r2SCAN-D4//ωB97X-D3(BJ) gives gaseous Ru(CH3N(CH3)NH)F4 (remark: the quartet is spin-contaminated, so the true gap may be twice this; spin-contaminated; a ground state's spin is unsure) an energy of the quartet relative to the doublet of -8.1 kJ/mol.